First-principles data

With GAM, we obtain for Ge3Te4 (space group C2/m) a DOS within ~0.2 eV of EF of 0.412 states/eV per atom. Calculations on the (110) surface of Nb5Mo4Ru (space group P4/mmm) (6.8 Å film) with PBEsol yield a DOS within ~0.2 eV of EF of 1.139 states/eV per atom. With optB88-vdW, we obtain for the (010) facet of orthorhombic Ba3 Ge4 (space group Immm) (d_slab = 10.0 Å) a DOS within ~0.2 eV of EF of 0.508 states/eV per atom. Calculations on the (100) facet of orthorhombic Fe2 La1 N1 P1 (space group Cmcm) (d_slab = 3.7 Å) with r2SCAN yield a DOS within ~0.2 eV of EF of 0.667 states/eV per atom. Calculations on tetragonal Ta1 Ti8 (space group I4/mmm) with PBEsol yield a DOS within ~0.2 eV of EF of 1.585 states/eV per atom. With r2SCAN, we obtain for the (101) facet of bct Sn (space group I4/mmm) (d_slab = 12.8 Å) a DOS within ~0.2 eV of EF of 0.563 states/eV per atom. With LDA, we obtain for a free-standing 2D crystal of trigonal Pd2 S1 Se1 Te2 (space group P3m1) (1-layer slab) a DOS within ~0.2 eV of EF of 0.396 states/eV per atom. With PBEsol, we obtain for the (111) facet of cubic Ga1 Ti3 (space group Pm3̄m) (d_slab = 9.2 Å) a DOS within ~0.2 eV of EF of 1.533 states/eV per atom. Calculations on the (112̄0) facet of trigonal C4 Hf1 Si2 Ta1 (space group P3m1) (d_slab = 8.1 Å) with r2SCAN+SOC yield a DOS within ~0.2 eV of EF of 0.132 states/eV per atom. Calculations on the (110) facet of tetragonal Ge1 Si3 V1 W1 (space group P4mm) (d_slab = 9.0 Å) with HSE06 yield a DOS within ~0.2 eV of EF of 0.456 states/eV per atom. With PBEsol, we obtain for Co3Pt3Ni2 (space group Immm) a DOS within ~0.2 eV of EF of 1.210 states/eV per atom, a spin polarization around the Fermi energy of -69.09 % and a largest atomic spin magnetic moment of 1.863 μB. With r2SCAN, we obtain for the (110) facet of cubic Cd1 Ge1 Li2 (space group Fm3̄m) (d_slab = 9.0 Å) a DOS within ~0.2 eV of EF of 0.237 states/eV per atom. With BEEF-vdW, we obtain for the (101̄0) facet of hexagonal Bi2 Pd1 Sn3 Sr3 (space group P6̄2m) (d_slab = 14.1 Å) a DOS within ~0.2 eV of EF of 0.329 states/eV per atom. With HSE06, we obtain for the (001) facet of tetragonal Ir1 Pt8 (space group I4/mmm) (d_slab = 5.8 Å) a DOS within ~0.2 eV of EF of 0.930 states/eV per atom. With HSE03, we obtain for tetragonal La3 Sc1 Zn4 (space group P4/mmm) a DOS within ~0.2 eV of EF of 0.949 states/eV per atom. Calculations on the (110) facet of tetragonal As1 Fe2 Ni1 (space group I4̄) (d_slab = 12.9 Å) with optB88-vdW yield a DOS within ~0.2 eV of EF of 0.868 states/eV per atom, a spin polarization around the Fermi energy of -44.05 % and a largest atomic spin magnetic moment of 2.605 μB. Calculations on the (101) facet of tetragonal Cu1 Ni5 (space group P4/mmm) (d_slab = 4.8 Å) with HSE06 yield a DOS within ~0.2 eV of EF of 0.298 states/eV per atom, a spin polarization around the Fermi energy of -23.39 % and a largest atomic spin magnetic moment of 1.107 μB. With PBEsol, we obtain for the (112̄0) facet of hexagonal Al1 C2 Ru1 Zr4 (space group P6̄m2) (d_slab = 6.5 Å) (remark: doubtful) a DOS within ~0.2 eV of EF of 0.642 states/eV per atom. Calculations on the (001) surface of CrRu3 (space group Pmmn) (9.2 Å film) with r2SCAN+rVV10 yield a DOS within ~0.2 eV of EF of 0.930 states/eV per atom. Calculations on Ti2VSi6 (space group C222) with LDA yield a DOS within ~0.2 eV of EF of 0.345 states/eV per atom. With TM, we obtain for the (101̄0) facet of hexagonal Hf1 Sn1 Zr1 (space group P6̄2m) (d_slab = 13.3 Å) a DOS within ~0.2 eV of EF of 0.899 states/eV per atom. With BEEF-vdW, we obtain for a (110) film of Fe5WSi4 (about 8 Å thick (on the ordered crystal's own axes)) a DOS within ~0.2 eV of EF of 0.765 states/eV per atom. Calculations on the (101) surface of Sc2HfIr3 (space group P4/mmm) (11.9 Å film) with PBEsol yield a DOS within ~0.2 eV of EF of 0.504 states/eV per atom. With r2SCAN, we obtain for the (311) facet of Cu3Au-type Pt₃In (d_slab = 6.0 Å) a DOS within ~0.2 eV of EF of 0.764 states/eV per atom. With optB88-vdW, we obtain for the (010) surface of Mg8Au3Sn2 (space group Cmmm) (6.8 Å film) a DOS within ~0.2 eV of EF of 0.405 states/eV per atom. Calculations on a sheet of TiSe2 (space group P63/mmc) (2 layers) with HSE06+D3(BJ) yield a DOS within ~0.2 eV of EF of 0.181 states/eV per atom. Calculations on a (111) slab of B1 Co6 Hf2 (thickness t ≈ 9 Å (ordered-cell indices), Ir substitution at the outermost Co sites) with PBEsol yield a DOS within ~0.2 eV of EF of 0.847 states/eV per atom, a spin polarization around the Fermi energy of 14.35 % and a largest atomic spin magnetic moment of 0.411 μB. With HSE06, we obtain for W3MoC4 (space group Imm2) a DOS within ~0.2 eV of EF of 0.116 states/eV per atom. With GAM, we obtain for the (100) surface of Pd7ZnSb2As2 (space group I4/mmm) (8.0 Å film) a DOS within ~0.2 eV of EF of 0.429 states/eV per atom. With HSE12s, we obtain for the (010) facet of orthorhombic Cr1 Rh2 (space group Cmcm) (d_slab = 20.5 Å) (remark: doubtful: the cells may be in different spin or electronic states, so their differences needn't come from the stated change) a DOS within ~0.2 eV of EF of 0.793 states/eV per atom. Calculations on the (110) facet of tetragonal Hf2 Mn1 Rh1 (space group P4/mmm) (d_slab = 11.2 Å) with r2SCAN yield a DOS within ~0.2 eV of EF of 0.469 states/eV per atom, a spin polarization around the Fermi energy of -19.37 % and a largest atomic spin magnetic moment of 3.581 μB. Calculations on the (010) facet of orthorhombic C1 V3 (space group Cmcm) (d_slab = 12.6 Å) with optPBE-vdW yield a DOS within ~0.2 eV of EF of 0.866 states/eV per atom.